Simulation summary

r2SCAN+rVV10 run on a free-standing (101) film of 8 cation layers cut from polar orthorhombic (Pca21) HfO2, polar axis c, 1×2 cell, with 3 × (F⁻ added on the positive face and O replaced by F on the negative face) per 73 Å² cell (remark: not checked against measurements) finished: avg. O bond length (O CN = 3, positive polar face) = 2.13 Å, average Bader charge on O atoms bonded to 3 cations at the positively polarized surface = -1.30 e
r2SCAN+rVV10 run on a free-standing (011) film of 8 cation layers cut from polar orthorhombic (Pca21) ZrO2, polar axis c, 1×2 cell, with 3 × (F⁻ added on the positive face and O replaced by F on the negative face) per 76 Å² cell (remark: not checked against measurements; it may have no barrier to the lower form; only metastable) finished: avg. O bond length (O CN = 3, positive polar face) = 2.12 Å, average Bader charge on O atoms bonded to 3 cations at the positively polarized surface = -1.29 e
r2SCAN+rVV10 run on isolated slab with 8 metal-atom layers built from bulk ferroelectric Pca21 Hf₀.₅Zr₀.₅O₂ in the (110) orientation, polar axis c, Hf and Zr in alternate planes, with 3 H2O taken up on each face per 37 Å² cell (remark: not checked against measurements) finished: ⟨M–O⟩ bond length of 3-coordinated surface O atoms = 2.09 Å, avg. Bader charge of surface O (CN = 3) = -1.31 e, average M–OH bond length for surface OH coordinated to 1 cation = 2.10 Å, average Bader charge of surface OH bonded to 1 cation = -0.69 e, ⟨d_M–OH⟩ for surface μ_2-OH = 2.17 Å, mean Bader charge of surface μ_2-OH = -0.69 e